Simulation summary

r²SCAN+rVV10 gives hexagonal LaPt2B in P6_222, no. 180 a maximum Drude plasma frequency of 3.29 eV and a ratio of the highest to the intermediate plasma energy ħω_p of 1.3. r²SCAN+rVV10 gives BaMo3Se3 in P63/m a maximum Drude plasma frequency of 4.44 eV and a ratio of the highest to the intermediate plasma energy ħω_p of 6.2. r²SCAN+rVV10 gives BaSi7 in C2/m a maximum Drude plasma frequency of 5.38 eV and a ratio of the highest to the intermediate plasma energy ħω_p of 1.6. r²SCAN+rVV10 predicts that monoclinic PdHf2Se6 in C2/m, no. 12 has a maximum Drude plasma frequency of 3.44 eV and a ratio of the highest to the intermediate plasma energy ħω_p of 1.8. r²SCAN+rVV10 predicts that orthorhombic molybdenum diphosphide in Cmc2_1, no. 36 has a maximum Drude plasma frequency of 2.38 eV and a ratio of the highest to the intermediate plasma energy ħω_p of 1.2. r²SCAN+rVV10 predicts that tetragonal CaPdN in P4/mmm, no. 123 has a maximum Drude plasma frequency of 2.36 eV and a ratio of the highest to the intermediate plasma energy ħω_p of 1.0. r²SCAN+rVV10 predicts that Sr2Pt10H in Cmmm has a maximum Drude plasma frequency of 5.10 eV and a ratio of the highest to the intermediate plasma energy ħω_p of 1.2. r²SCAN+rVV10 gives hexagonal Pr3TiSb5 in P6_3/mcm, no. 193 a maximum Drude plasma frequency of 4.83 eV and a ratio of the highest to the intermediate plasma energy ħω_p of 2.3. r²SCAN+rVV10 gives Chevrel phase HoMo6Se8 a maximum Drude plasma frequency of 1.88 eV and a ratio of the highest to the intermediate plasma energy ħω_p of 2.1.